Mn2Hg5 (No. 127) was studied in PBEsol+DMFT, where its maximum long-time d-shell magnetic moment in the paramagnetic phase equals 3.691 μB and its max. instantaneous d moment equals 3.770 μB.

Within PBEsol+DMFT, gallium at the tin position (GaSn) in inverse Heusler Mn2RuSn (No. 216) (1 out of 8) is found to have a maximum long-time d-shell magnetic moment in the paramagnetic phase of 3.728 μB and a max. instantaneous d moment of 3.859 μB.

Within PBEsol+DMFT, a neutral molybdenum vacancy defect (VMo) in Ta2MoN3 (No. 189) (36 atoms per supercell) is found to have a maximum long-time d-shell magnetic moment in the paramagnetic phase of 0.226 μB and a max. instantaneous d moment of 1.766 μB.

VW2GeSi5 (I4mm) was studied in PBEsol+DMFT, where its maximum long-time d-shell magnetic moment in the paramagnetic phase equals 0.183 μB and its max. instantaneous d moment equals 1.829 μB.

Ti3Pt2Si3 (No. 63) was studied in PBEsol+DMFT, where its maximum long-time d-shell magnetic moment in the paramagnetic phase equals 0.157 μB and its max. instantaneous d moment equals 1.638 μB.

Within PBEsol+DMFT, arsenic at the sulfur position (AsS) (next to 1 Cu, 1 Mn and 2 Zr) in CuMnZrS4 (No. 74) (1 out of 16) is found to have a maximum long-time d-shell magnetic moment in the paramagnetic phase of 4.017 μB and a max. instantaneous d moment of 4.128 μB.

Pd6AgGa2 (Fmmm) was studied in PBEsol+DMFT, where its maximum long-time d-shell magnetic moment in the paramagnetic phase equals 0.014 μB, its max. instantaneous d moment equals 0.678 μB and its ratio of the quasiparticle effective mass to the band mass equals 1.030.

RhCo2 (No. 227) was studied in PBEsol+DMFT, where its maximum long-time d-shell magnetic moment in the paramagnetic phase equals 0.881 μB and its max. instantaneous d moment equals 1.654 μB.

Within PBEsol+DMFT, Fe6Ga2Al (No. 12) is found to have a maximum long-time d-shell magnetic moment in the paramagnetic phase of 1.725 μB, a max. instantaneous d moment of 2.312 μB and a ratio of the quasiparticle effective mass to the band mass of 4.206.

Within PBEsol+DMFT, tellurium at the sulfur position (Te_S) (site 2 of 8) in MoVSn2S8 (No. 156) (1 out of 32) is found to have a maximum long-time d-shell magnetic moment in the paramagnetic phase of 0.735 μB and a max. instantaneous d moment of 1.917 μB.

Within PBEsol+DMFT, Ta6FeGa2 (No. 189) is found to have a maximum long-time d-shell magnetic moment in the paramagnetic phase of 0.110 μB, a max. instantaneous d moment of 1.726 μB and a ratio of the quasiparticle effective mass to the band mass of 1.054.

LiMnF4(010) surface (No. 14) (t_film = 9.3 Å) was studied in PBEsol+DMFT, where its maximum long-time d-shell magnetic moment in the paramagnetic phase equals 3.927 μB and its max. instantaneous d moment equals 3.980 μB.

A neutral molybdenum vacancy defect (VMo) in TaW2Mo (No. 216) (32 atoms per supercell) was studied in PBEsol+DMFT, where its maximum long-time d-shell magnetic moment in the paramagnetic phase equals 0.076 μB and its max. instantaneous d moment equals 1.725 μB.

Within PBEsol+DMFT, Zn3CoTe4O12 (No. 2) is found to have a maximum long-time d-shell magnetic moment in the paramagnetic phase of 2.890 μB and a max. instantaneous d moment of 2.912 μB.

Sc3Zr3MnBiSb (P-6) was studied in PBEsol+DMFT, where its maximum long-time d-shell magnetic moment in the paramagnetic phase equals 1.178 μB, its max. instantaneous d moment equals 2.341 μB and its ratio of the quasiparticle effective mass to the band mass equals 1.281.

A neutral manganese vacancy defect (VMn) in CaMn4Al8 (No. 139) (26 atoms per supercell) was studied in PBEsol+DMFT, where its maximum long-time d-shell magnetic moment in the paramagnetic phase equals 1.495 μB and its max. instantaneous d moment equals 2.390 μB.

Within PBEsol+DMFT, CsKNiCl5 (No. 44) is found to have a maximum long-time d-shell magnetic moment in the paramagnetic phase of 1.032 μB and a max. instantaneous d moment of 1.386 μB.

A two-dimensional (2D) nanosheet of NbMo2Se6 (No. 8) (1L nanosheet) was studied in PBEsol+DMFT, where its maximum long-time d-shell magnetic moment in the paramagnetic phase equals 0.239 μB, its max. instantaneous d moment equals 1.775 μB and its ratio of the quasiparticle effective mass to the band mass equals 1.160.

Within PBEsol+DMFT, VO (P4/nmm) is found to have a maximum long-time d-shell magnetic moment in the paramagnetic phase of 0.506 μB, a max. instantaneous d moment of 1.789 μB and a ratio of the quasiparticle effective mass to the band mass of 1.746.

A neutral tantalum vacancy defect (VTa) in Ta3Ru (No. 223) (32 atoms per supercell) was studied in PBEsol+DMFT, where its maximum long-time d-shell magnetic moment in the paramagnetic phase equals 0.064 μB and its max. instantaneous d moment equals 1.550 μB.

The (10-10) surface of Y3Ir2NiAl3 (P-62m) (6.0 Å film) was studied in PBEsol+DMFT, where its maximum long-time d-shell magnetic moment in the paramagnetic phase equals 0.051 μB, its max. instantaneous d moment equals 0.978 μB and its ratio of the quasiparticle effective mass to the band mass equals 1.029.

CoAl3 (No. 164) was studied in PBEsol+DMFT, where its maximum long-time d-shell magnetic moment in the paramagnetic phase equals 0.337 μB, its max. instantaneous d moment equals 1.389 μB and its ratio of the quasiparticle effective mass to the band mass equals 1.567.

Within PBEsol+DMFT, Co2Pt3Ni (No. 123) is found to have a maximum long-time d-shell magnetic moment in the paramagnetic phase of 1.456 μB and a max. instantaneous d moment of 1.877 μB.

Sc2FePt(110) surface (No. 123) (t_film = 4.5 Å) was studied in PBEsol+DMFT, where its maximum long-time d-shell magnetic moment in the paramagnetic phase equals 0.505 μB, its max. instantaneous d moment equals 1.829 μB and its ratio of the quasiparticle effective mass to the band mass equals 1.286.